Q: What does RPBE give for a (221) slab of Ta$_3$Al$_2$C (P4$_1$32) (slab: large)?
A: The RPBE-calculated oxygen adsorption energy ΔE_O* is -2.36 eV.

Task: estimate the r²SCAN result for Sr$_6$Rh$_5$O$_{15}$ (R32).
Answer: mass density 6.03 g cm⁻³, formation energy with respect to competing phases -11 meV/atom and atomization energy per atom 5.08 eV/atom

Q: What does PBEsol give for Ni$_6$InTe$_2$ (I4mm)?
A: The modulus of rigidity is 52 GPa and the E-modulus is 137 GPa.

Q: What does r2SCAN+rVV10 give for a (001) slab of Y$_4$In$_2$O (I4/mmm)?
A: The ionization energy is 3.33 eV.

Q: What does G0W0 from r2SCAN give for CdBe$_2$S$_3$ (Fdd2)?
A: The computed G0W0 band gap is 4.57 eV.

Task: estimate the r²SCAN result for Pd$_3$Ag$_5$ (R-3m).
Answer: modulus of rigidity 42 GPa and E-modulus 114 GPa

Q: What does r²SCAN give for Ti$_6$PdSn (Pm-3) (remark: the magnetic order is undecided)?
A: The total magnetic moment per atom is 0.06 μB per atom.

Task: estimate the HSE06 result for Ba$_2$PBr (R-3m).
Answer: computed smallest direct band-gap energy E$_g$,dir 1.88 eV and computed band gap with SOC 1.86 eV

Q: What does HSE06 give for SrSc2Te4 (Pnma)?
A: The computed smallest direct band-gap energy E$_g$,dir is 1.08 eV and the computed band gap with SOC is 0.84 eV.

Q: What does r2SCAN+rVV10 give for a neutral vacant O site in Pb$_2$PtO$_4$ (Pbam) (O-rich)?
A: The energy of formation is 2.73 eV.

Task: estimate the G0W0 from r2SCAN result for Ag3Hg2In3Te8 (P-4).
Answer: computed difference between the direct and fundamental G0W0 band gaps without excitonic effects 0.00 eV

Task: estimate the r²SCAN result for GdMnAl4 (Pmma).
Answer: average volume per atom 17.9 Å³/atom

Task: estimate the DD-RSH-CAM, as a correction to r2SCAN result for a (010) slab of ordered Ga$_{0.5}$Al$_{0.5}$N (Pmc2$_1$).
Answer: DD-RSH-CAM electron affinity 2.03 eV and E$_{vac}$ − E$_{VBM}$ (DD-RSH-CAM, lowest-energy surface) 7.06 eV

Q: What does r²SCAN give for Hf$_4$TiN$_6$ (Cmcm)?
A: The enthalpy of formation is -1.79 eV/atom.

Q: What does r2SCAN, against HSE06's band edges give for an interstitial Cu atom in Bi$_{10}$Mo$_3$O$_{24}$ (C2)?
A: The E$_C$ − E$_D$ is 0.87 eV, the distance of the deepest charge transition level from the closer band edge is 1.67 eV and the acceptor ionization energy is 2.95 eV.

Q: What does r²SCAN give for InNb$_3$O$_9$ (P2$_1$/c)?
A: The average volume per atom is 13.0 Å³/atom.

In experiments on Bi3Te (phase not stated), the band gap is 0 eV (a metal, no gap).
Q: What does r2SCAN+rVV10 give for Bi$_3$Te (Pmm2)?
A: The computed E$_{gap}$ is 0.00 eV.

Task: estimate the r²SCAN result for La3SiN (Pnma).
Answer: enthalpy of formation -0.96 eV/atom

Task: estimate the r²SCAN result for a (111) slab of praseodymium zirconate pyrochlore (remark: may be polar).
Answer: surface energy per unit area 1.56 J m⁻²

Task: estimate the r2SCAN+rVV10 result for a (001) slab of Cd$_4$SiSe$_6$ (Cc).
Answer: surface energy per unit area 0.47 J m⁻²

Q: What does r²SCAN give for the (221) surface of LiBC4N4 (P-43m)?
A: The surface energy per unit area is 0.29 J m⁻².

Q: What does r²SCAN give for BeGeN2 (Pca21)?
A: The r2SCAN electronic dielectric constant is 5.12.

Q: What does r²SCAN give for Zr3Nb2Ga3 (P63/mcm)?
A: The average volume per atom is 18.9 Å³/atom.

Task: estimate the r²SCAN result for Mg$_2$ZnWO$_6$ (R3).
Answer: enthalpy of formation -2.49 eV/atom

Task: estimate the LDA result for dihafnium silicide (I4/mcm).
Answer: total magnetic moment per atom 0.00 μB per atom

Task: estimate the r2SCAN+rVV10 result for M'-holmium tantalate (remark: 4f levels left out).
Answer: computed E$_{gap}$ 4.57 eV

Task: estimate the r²SCAN result for a neutral O vacancy in LiAsO3 (R3c).
Answer: ΔM$_{tot}$ per vacancy 0.00 μ_B

Q: What does the study of a defect (r2SCAN, against HSE06's band edges) give for an interstitial H atom in rock salt cadmium oxide?
A: The defect formation energy at mid-gap under the most favorable growth conditions is -0.17 eV.

Q: What does HSE06 give for CaSn4Te5 (R-3m)?
A: The computed smallest direct band-gap energy E$_g$,dir is 0.62 eV and the computed band gap with SOC is 0.40 eV.

Task: estimate the DD-r2SCANH result for tetraphosphorus nonaoxide (R-3c).
Answer: lowest direct band-to-band transition energy minus band gap in DD-r2SCANH 0.09 eV

Q: What does r2SCAN+rVV10 give for the (10-2) surface of C6N4 (P21/c)?
A: The ionization energy is 8.32 eV.

Q: What does r²SCAN give for Hf$_2$Te (P6$_3$/mmc)?
A: The computed E$_{gap}$ is 0.00 eV.